{"compound": "Ca2Li2O3", "space_group": "R-3m, no. 166", "method": "DD-r2SCANH", "smallest vertical gap relative to the band gap E_g, both from DD-r2SCANH [eV]": 0.56}
{"compound": "H2O6P2Ti", "space_group": "P-3, no. 147", "method": "DD-r2SCANH", "smallest vertical gap relative to the band gap E_g, both from DD-r2SCANH [eV]": 0.06}
{"compound": "C11H9O10", "space_group": "P-3, no. 147", "method": "DD-r2SCANH", "smallest vertical gap relative to the band gap E_g, both from DD-r2SCANH [eV]": 0.00}
{"compound": "BiCuO2", "space_group": "C2/c, no. 15", "method": "DD-r2SCANH with spin-orbit coupling", "smallest vertical gap relative to the band gap E_g, both from DD-r2SCANH [eV]": 0.42}
{"compound": "zinc gallate", "space_group": "R3m, no. 160", "method": "DD-r2SCANH with spin-orbit coupling", "smallest vertical gap relative to the band gap E_g, both from DD-r2SCANH [eV]": 0.00}
{"compound": "BLiO18Si8", "space_group": "P1, no. 1", "method": "DD-r2SCANH", "smallest vertical gap relative to the band gap E_g, both from DD-r2SCANH [eV]": 0.02}
{"compound": "LuAP", "space_group": "R3c, no. 161", "method": "DD-r2SCANH with spin-orbit coupling", "smallest vertical gap relative to the band gap E_g, both from DD-r2SCANH [eV]": 0.00}
{"compound": "Li2SrSnS4", "space_group": "I-42m", "method": "DD-r2SCANH with spin-orbit coupling", "smallest vertical gap relative to the band gap E_g, both from DD-r2SCANH [eV]": 0.00}
{"compound": "Ac3Al3N2O12Si3", "space_group": "C2, no. 5", "method": "DD-r2SCANH with spin-orbit coupling", "smallest vertical gap relative to the band gap E_g, both from DD-r2SCANH [eV]": 0.17}
{"compound": "beta-AlGaO3", "method": "DD-r2SCANH with spin-orbit coupling", "smallest vertical gap relative to the band gap E_g, both from DD-r2SCANH [eV]": 0.05}
{"compound": "BaGeCl4", "space_group": "P21", "method": "DD-r2SCANH with spin-orbit coupling", "smallest vertical gap relative to the band gap E_g, both from DD-r2SCANH [eV]": 0.11}
{"compound": "As2BaO11Ta2", "space_group": "Cm, no. 8", "method": "DD-r2SCANH with spin-orbit coupling", "smallest vertical gap relative to the band gap E_g, both from DD-r2SCANH [eV]": 0.07}
{"compound": "MgSnI4", "space_group": "C2/m", "method": "DD-r2SCANH with spin-orbit coupling", "smallest vertical gap relative to the band gap E_g, both from DD-r2SCANH [eV]": 0.15}
{"compound": "LiO2Tl", "space_group": "I4_1/amd, no. 141", "method": "DD-r2SCANH with spin-orbit coupling", "smallest vertical gap relative to the band gap E_g, both from DD-r2SCANH [eV]": 1.27}
{"compound": "Ca3InP3", "space_group": "Pnma", "method": "DD-r2SCANH with spin-orbit coupling", "smallest vertical gap relative to the band gap E_g, both from DD-r2SCANH [eV]": 0.00}
{"compound": "SrBr2·2H2O", "space_group": "C2/c, no. 15", "method": "DD-r2SCANH with spin-orbit coupling", "smallest vertical gap relative to the band gap E_g, both from DD-r2SCANH [eV]": 0.00}
{"compound": "beta-lithium orthotantalate", "method": "DD-r2SCANH with spin-orbit coupling", "smallest vertical gap relative to the band gap E_g, both from DD-r2SCANH [eV]": 0.08}
{"compound": "HP1-SiS2", "space_group": "P21/c", "method": "DD-r2SCANH", "smallest vertical gap relative to the band gap E_g, both from DD-r2SCANH [eV]": 0.24}
{"compound": "AuF6Na", "space_group": "R-3, no. 148", "method": "DD-r2SCANH with spin-orbit coupling", "smallest vertical gap relative to the band gap E_g, both from DD-r2SCANH [eV]": 0.00}
{"compound": "yttrium oxybromide", "space_group": "R-3m, no. 166", "method": "DD-r2SCANH with spin-orbit coupling", "smallest vertical gap relative to the band gap E_g, both from DD-r2SCANH [eV]": 0.42}
{"compound": "zirconium germanate", "space_group": "I4_1/a, no. 88", "method": "DD-r2SCANH with spin-orbit coupling", "smallest vertical gap relative to the band gap E_g, both from DD-r2SCANH [eV]": 0.17}
{"compound": "KO4TiY", "space_group": "Pnma, no. 62", "method": "DD-r2SCANH with spin-orbit coupling", "smallest vertical gap relative to the band gap E_g, both from DD-r2SCANH [eV]": 0.12}
{"compound": "potassium trichloride", "space_group": "P-3c1, no. 165", "method": "DD-r2SCANH", "smallest vertical gap relative to the band gap E_g, both from DD-r2SCANH [eV]": 0.00}
{"compound": "Be2CuFO2", "space_group": "P6_3/mmc, no. 194", "method": "DD-r2SCANH with spin-orbit coupling", "smallest vertical gap relative to the band gap E_g, both from DD-r2SCANH [eV]": 0.00}